[r2SCAN-L] SrIrNiZn, (11-20) film, about 8 Å thick, with Pt for the outermost Ir: workfunction = 3.68 eV
[HSE06] orthorhombic S1 Sn2 Te1(010) in Pmc2_1, #26, film 13.8 angstroms in thickness: average nearest-neighbor distance ⟨dNN⟩ = 2.693 angstrom, separation of the film's two opposite outermost atomic planes = 12.37 angstrom, shortest interatomic contact = 2.541 angstrom
[PBEsol+SOC] ScFeIrRh in F-43m, (110) surface, 4.4 Å film: surface energy per unit area = 1.71 J/m^2
[HSE06] monoclinic S3 Sn1 Sr2(001) in C2/c, #15, film 4.0 angstroms in thickness: IP = 4.13 eV
[PBEsol] BeCd3O4 in Pmn21, Cu substituting for Cd (site 2 of 2), 1 in 12: substitution energy E_sub = 1.70 eV
[MACE-MPA-0 (machine-learned potential)] orthorhombic Nb1 Sn1 Ti2(001) in Cmcm, #63, film 9.4 angstroms in thickness: surface energy per unit area = 1.61 J/m^2
[HSE06] Pd5AuIn3 in P63/mcm, neutral Pd vacancy (11-fold site), 36-atom cell, from the pure elements (remark: doubtful: it includes the strain energy of another functional's geometry): energy of formation = 0.82 eV
[AM05] LiVF6 in C2/m, O substituting for F (site 2 of 2), 16.7% O: total spin moment ms of the cell = 1 Bohr magnetons, largest on-site spin moment = 0.740 Bohr magnetons
[PBEsol] tetragonal In8 Sr1 in I4/mmm, #139 (remark: without LO-TO splitting): highest-frequency Γ mode without LO–TO splitting = 124 cm⁻¹
[PBEsol] orthorhombic In1 S1 Te1 in Cmcm, #63, Bi substitutional on Te, 1 out of 12: mean density of states in a window of roughly ±0.4 eV centred on EF = 0.213 states/eV per atom
[HSE06] rhombohedral Au3 Pd3 Sc1(10-11) in R-3, #148, film 11.8 angstroms in thickness: mean density of states in a window of roughly ±0.2 eV centred on EF = 0.295 states/eV per atom
[r2SCAN] rhombohedral CdS (cadmium(II) sulfide) in R3m, #160, (11-20) surface plane, film 4.1 angstroms in thickness: surface energy per unit area = 0.39 J/m^2